Hg5NaPd3 in #38
functional: DFT-r2SCAN
net magnetization: 0.0 μ_B/atom

B2BeS4 in #82, temperature: 300
functional: DFT-HSE06
lattice thermal conductivity along the c axis at room temperature (BTE, HSE06): 77.92 W/(m·K)

TiRe5O18 in P-3m1, (10-10) surface
functional: DFT-r2SCAN
γ_surf: 0.3 J/m2

Ga2GeN4Zn in #82, temperature: 300, grain: 20
functional: DFT-r2SCAN
c-axis lattice thermal conductivity at room temperature from the Boltzmann transport equation with r2SCAN: 85.87 W/(m·K)

CNTa2 in #187
functional: DFT-r2SCAN
rms electron velocity at the Fermi level: 4.42 10⁵ m/s
Drude plasma frequency for E ∥ a: 5.52 eV
b-axis plasma energy ħω_p: 5.52 eV
unscreened plasma frequency along c: 2.54 eV

InSn4(11-20) slab in #191
functional: DFT-PBEsol
γ_surf: 0.5 J/m2

Bi2O2ICl in Pmma
functional: r²SCAN+rVV10
volumetric mass density: 7.39 g/cm^3
ΔE vs. competing phases: 15 meV atom⁻¹
atomisation energy per atom: 3.55 eV/atom

BiIrS in P213
functional: r²SCAN+rVV10
net magnetization: 0.0 μ_B/atom

BiScSe in #129
functional: r²SCAN+rVV10
volumetric mass density: 7.31 g/cm^3
ΔE vs. competing phases: 112 meV atom⁻¹
atomisation energy per atom: 4.34 eV/atom
electronic density of states at the Fermi level N(EF): 0.46 per eV per atom

RuSTe in #198
functional: r²SCAN+rVV10
volumetric mass density: 7.88 g/cm^3
ΔE vs. competing phases: 64 meV atom⁻¹
atomisation energy per atom: 4.60 eV/atom

AgAu4BrI4 in #24
functional: HSEsol
net magnetization: 0.0 μ_B/atom

lead pyrotantalate in #36
functional: DFT-r2SCAN
modulus of rigidity: 59 GPa
Young's modulus E: 148 GPa

MnPd2Sb2Sc in #115, double counting: fixed, bands: r2scan, kelvin: 600
functional: r²SCAN+DMFT at 600 K with a fixed double counting
change in resistivity ρ on lowering the assumed scattering rate from Γ to Γ/10: 22 %
paramagnetic PF (DMFT, 600 K): 0.7 μW/(cm K²)
electronic contribution to the thermal conductivity of the paramagnetic phase at 600 K (DMFT): 9.3 W/(m·K)

ZrTaB4 in R-3m
functional: DFT-r2SCAN
volumetric mass density: 8.72 g/cm^3
ΔE vs. competing phases: 30 meV atom⁻¹
atomisation energy per atom: 7.28 eV/atom
electronic density of states at the Fermi level N(EF): 0.09 per eV per atom

Be15LiPd2 in #156
functional: DFT-r2SCAN
r2SCAN resistivity of a square wire of width 8 nm at room temperature, including any spin-orbit correction: 34.4 micro-ohm cm
Drude relaxation time at room temperature (r2SCAN, with any spin-orbit correction): 22.3 fs
electrical resistivity due to phonon scattering at 77 K in the Ziman approximation, using r2SCAN with any correction for spin-orbit interaction: 0.95 micro-ohm cm
unscreened plasma frequency (r2SCAN, spin-orbit corrected where applicable): 3.16 eV
phonon-limited (1/ρ)(dρ/dT) at room temperature: 0.512 % per K
resistivity anisotropy ρ_max/ρ_min (r2SCAN, with any spin-orbit correction): 5.43

K4Al2O5 in P21/c, temperature: 300
functional: Boltzmann equation in PET-MAD, on a structure that the potential relaxed and DFT didn't
mean frequency-normalised phonon linewidth at room temperature from MLIP-based Boltzmann transport: 9.94 %